DFT results

[r2SCAN meta-GGA] rhombohedral SnMg2S (space group R-3m): color coordinate L* = 77, a* (CIELAB colour) = 0.00, b* = 6, C* value in CIELAB color space = 6
[r2SCAN meta-GGA] Sc4Ni2InSi4 (space group C2/m): color coordinate L* = 75, a* (CIELAB colour) = 2, b* = 4, C* value in CIELAB color space = 4
[r2SCAN meta-GGA] CaLaB12 (space group P4/mmm): color coordinate L* = 57, a* (CIELAB colour) = -9, b* = -6, C* value in CIELAB color space = 11
[r2SCAN meta-GGA] cubic Zn3Ta3N (space group Fd-3m): color coordinate L* = 74, a* (CIELAB colour) = -1, b* = 1, C* value in CIELAB color space = 2
[r2SCAN meta-GGA] monoclinic Au2Y3Si4 (space group C2/m): color coordinate L* = 75, a* (CIELAB colour) = 0.00, b* = 4, C* value in CIELAB color space = 4
[r2SCAN meta-GGA] monoclinic Zn2Pd2Mg7 (space group C2/m): color coordinate L* = 89, a* (CIELAB colour) = 0.00, b* = 2, C* value in CIELAB color space = 2
[r2SCAN meta-GGA] orthorhombic Co2VZr2 (space group Immm): color coordinate L* = 83, a* (CIELAB colour) = 1, b* = 5, C* value in CIELAB color space = 5
[r2SCAN meta-GGA] tetragonal Ni9Mn2Ge (space group P4/mmm): color coordinate L* = 83, a* (CIELAB colour) = -1, b* = 3, C* value in CIELAB color space = 3
[r2SCAN meta-GGA] orthorhombic Ni5ScSi2 (space group Immm): color coordinate L* = 80, a* (CIELAB colour) = 2, b* = 8, C* value in CIELAB color space = 9
[r2SCAN meta-GGA] hcp Co: color coordinate L* = 85, a* (CIELAB colour) = -2, b* = -4, C* value in CIELAB color space = 4
[r2SCAN meta-GGA] tetragonal Zn4Cu2Sc (space group I4/mmm): color coordinate L* = 79, a* (CIELAB colour) = 3, b* = 4, C* value in CIELAB color space = 4
[r2SCAN meta-GGA] tetragonal Ir2NiTi (space group P4/mmm): color coordinate L* = 84, a* (CIELAB colour) = -2, b* = -3, C* value in CIELAB color space = 4
[r2SCAN meta-GGA] monoclinic BiAl2Ga4 (space group C2/m): color coordinate L* = 94, a* (CIELAB colour) = 0.00, b* = 0.00, C* value in CIELAB color space = 0.00
[r2SCAN+rVV10] AuSnBi2 (space group P4/nmm): color coordinate L* = 87, a* (CIELAB colour) = 0.00, b* = 1, C* value in CIELAB color space = 1
[r2SCAN meta-GGA] orthorhombic PdCoY2Ge4 (space group Amm2): color coordinate L* = 73, a* (CIELAB colour) = 0.00, b* = -2, C* value in CIELAB color space = 2
[r2SCAN meta-GGA] monoclinic PtRh6W (space group C2/m): color coordinate L* = 88, a* (CIELAB colour) = 1, b* = 2, C* value in CIELAB color space = 2